Task: estimate the PBEsol+D3(BJ) result for ε1-Cu₃Ge [Pmmn] (+2% biaxial strain in the (010) plane).
Answer: electronic density of states near the Fermi level (within about 0.2 eV) 0.281 states/eV per atom